Computed values

DFT (r2SCAN) run on Co2Pt4CuAl [Cm], (010) surface, 4.1 Å film finished: average DOS within approximately ±0.2 eV of the Fermi level = 0.551 states/eV per atom, spin polarization ratio near the Fermi energy = -34.30 %, largest on-site spin moment = 2.232 μB
hybrid DFT (HSE06) run on ScHfRhZn [P4mm, #99], (110) face, thickness t = 6.9 Å finished: average DOS within approximately ±0.2 eV of the Fermi level = 0.666 states/eV per atom
DFT-PBEsol run on Ti2Fe3Pt4 [C2/m, #12], (001) face, thickness t = 7.7 Å finished: surface formation energy = 2.61 J/m^2
BEEF-vdW run on ScNb2Rh9 [P4/mmm], neutral Nb-on-Sc antisite, 48-atom cell finished: average DOS within approximately ±0.4 eV of the Fermi level = 0.770 states/eV per atom
hybrid DFT (HSE06) run on Fe16IrAu [C2/m] finished: calculated bandgap = 0.00 eV
r²SCAN+D3(BJ)-ATM run on Ir2B3 [P63/mmc, #194], (10-10) face, thickness t = 10.7 Å finished: surface formation energy = 2.03 J/m^2
DFT (r2SCAN) run on ordered Zr0.8Ti0.2In [P4/mmm, #123], (110) face, thickness t = 4.4 Å finished: mean nearest-neighbor separation = 3.038 Å, distance between the top and bottom atomic planes of the slab = 2.272 Å, smallest interatomic separation = 2.839 Å
WC run on ZrIn2Al [I4/mmm, #139], (100) face, thickness t = 10.3 Å (remark: doubtful: it includes the strain energy of another functional's geometry) finished: surface formation energy = 1.45 J/m^2